{"compound": "Li3Fe2O6", "space_group": "Fdd2", "method": "r²SCAN+U", "maximum local magnetic moment [μB]": 3.26, "saturation magnetization [T]": 0.00, "ferromagnetic stabilization energy relative to the lowest competing magnetic order [meV per magnetic atom]": -25}
{"compound": "SrFe4Al8", "space_group": "I4/mmm", "method": "r2SCAN", "maximum local magnetic moment [μB]": 2.24, "saturation magnetization [T]": 0.48, "absolute DOS spin polarization at E_F [%]": 45, "ferromagnetic stabilization energy relative to the lowest competing magnetic order [meV per magnetic atom]": 14.3}
{"compound": "Ba3Bi2TeO9", "space_group": "P-3", "method": "r2SCAN", "calculated density [g/cm³]": 7.34, "E_coh per atom [eV/atom]": 4.64}
{"compound": "Cu2CdZrTe4", "space_group": "P-42m", "method": "r2SCAN", "calculated density [g/cm³]": 5.76, "energy above the convex hull of competing phases [meV/atom]": 41, "E_coh per atom [eV/atom]": 3.51}